Simulation summary

At the PBEsol on r2SCAN geometries level, migration of the Mo interstitial in vanadium nitride (VN) [P-6m2, hexagonal] (remark: not checked against measurements; a lower path may be missing) shows a migration barrier within the (001) plane of 2.59 eV, an upper bound on the migration barrier for three-dimensional diffusion of 3.18 eV, a solution energy at the highest saddle point, relative to bulk Mo of 13.23 eV and a migration barrier for purely interstitial diffusion, without occupying a host lattice site of 1.47 eV. At the RPBE+D4 level, diffusion of the interstitial O along the coincidence interface of tetragonal MoSi2(110) with two sheets of graphene (matched at 4:13 surface cells, rotated by 13.9°, graphene strained by 2.1% and 1.8%) (remark: the same calculation in r2SCAN missed its lab check; an idealized interface) shows a diffusion barrier along [-111] of 0.62 eV, a migration activation energy in-plane, at right angles to [-111] of 0.62 eV, a lowest activation energy for migration along the boundary minus that in the bulk of -0.20 eV and a migration barrier in the easiest direction minus the bulk's, plus the segregation energy of -4.54 eV. At the PBEsol on r2SCAN geometries level, vacancy-assisted Cr migration in platinum dialuminide (PtAl2) [Fm-3m, cubic] (replacing aluminum, with an aluminum-site vacancy as its partner) (remark: not checked against measurements; activation energies built on it missed their lab check) shows a migration barrier in all three dimensions of 0.93 eV and a highest transition-state energy among the impurity hops, referenced to the ground-state impurity–vacancy complex of 0.85 eV. At the DFT-PBEsol level, diffusion of the pair of substitutional Ti and a vacancy on Si sites along the (112)[1-10] symmetric tilt grain boundary in C11b WSi2 (remark: not checked against measurements; may depend on the cell's width) shows a diffusion barrier along [1-10] of 2.52 eV, a lowest activation energy for migration along the boundary minus that in the bulk of 1.28 eV and a migration barrier in the easiest direction minus the bulk's, plus the segregation energy of -0.87 eV. According to PBEsol on r2SCAN geometries, Ni migration by the vacancy mechanism in ScAl [Pm-3m] (on Sc's site, paired with a vacancy of Sc) (remark: not checked against measurements; the whole cell distorts, so it may depend on the cell's size; an upper bound; activation energies built on it missed their lab check) has a migration barrier in all three dimensions of 1.80 eV and a highest transition-state energy among the impurity hops, referenced to the ground-state impurity–vacancy complex of 1.49 eV. According to DFT-HSE06, migration of the In interstitial in 3C-gallium phosphide (path: the lowest for long-range travel, charge +1) (remark: not checked against measurements) has an activation energy for migration of 1.20 eV. According to RPBE, migration of the Ag_Ta–V_Ta pair in theta-tantalum nitride (path: the lowest for long-range travel within one plane) (remark: not checked against measurements) has an activation energy for migration of 2.96 eV, a pressure derivative of the migration barrier, dE_m/dP of 0.5 Å^3, a slope of migration energy vs. tensile biaxial strain in the (001) plane of -60 meV/%, a lowest (signed) strain coefficient of the migration energy among orientations, under uniaxial tension along [100] of -73 meV/% and a largest (most positive) strain coefficient of the migration energy among orientations, under uniaxial tension along [100] of 73 meV/%. According to DFT-r2SCAN, diffusion of the pair of substitutional S and a vacancy on Al sites along the Σ5 (310)[001] symmetric tilt grain boundary in CsCl-type RuAl (remark: not checked against measurements; a lower path may exist) has a diffusion barrier along [001] of 1.75 eV. According to PBEsol on r2SCAN geometries, vacancy-assisted Ni migration in zirconium carbide (ZrC) [Fm-3m, cubic] (replacing zirconium, with a zirconium-site vacancy as its partner) (remark: not checked against measurements; a lower path may be missing; activation energies built on it missed their lab check) has a migration barrier in all three dimensions of 4.67 eV and a highest transition-state energy among the impurity hops, referenced to the ground-state impurity–vacancy complex of 3.77 eV. According to DFT-HSE06, migration of the Co interstitial in rhombohedral perovskite lanthanum aluminate (path: the lowest for long-range travel, charge 0) (remark: not checked against measurements) has an activation energy for migration of 1.41 eV. According to optB86b-vdW on r2SCAN geometries, vacancy-assisted Pd migration in Ni2Al3 [P-3m1, trigonal] (replacing aluminum, with an aluminum-site vacancy as its partner) (remark: not checked against measurements; activation energies built on it missed their lab check) has a migration barrier within the (001) plane of 1.30 eV, an upper bound on the migration barrier for three-dimensional diffusion of 1.89 eV and a highest transition-state energy among the impurity hops, referenced to the ground-state impurity–vacancy complex of 1.30 eV. According to PBEsol on r2SCAN geometries, migration of the W interstitial in titanium monosilicide (TiSi) [Pnma, orthorhombic] (cell edges ordered b < c < a) (remark: not checked against measurements; a lower path may be missing) has a diffusion barrier along [010] of 1.04 eV, a migration barrier in all three dimensions of 1.54 eV, a solution energy at the highest saddle point, relative to bulk W of 6.76 eV and a migration barrier for purely interstitial diffusion, without occupying a host lattice site of 0.33 eV.